Simulation summary

* single phosphorus atom on the (10-10) face of ruthenium: DFT (PBEsol) adatom–Ru bond length (shortest) at the most stable site 2.35 Å, z_ad − z_top(clean) at the lowest-energy site 1.23 Å, Bader charge in the ground-state adsorption site -0.19 e, abs(m_s) of the adatom from Hirshfeld partitioning, lowest-energy adsorption site 0.00 μ_B
* single Fe adatom on uncoated RuAl(110): rev-vdW-DF2 distance to the closest Ru atom at the transition state for the easiest surface hop 2.27 Å, height above the topmost atom of the clean surface at the saddle point of the lowest-barrier hop 1.82 Å, Bader partial charge at the lowest-barrier hop's transition state -0.09 e, magnitude of the adatom's Hirshfeld magnetic moment (spin only) at the easiest hop's transition state 3.08 μ_B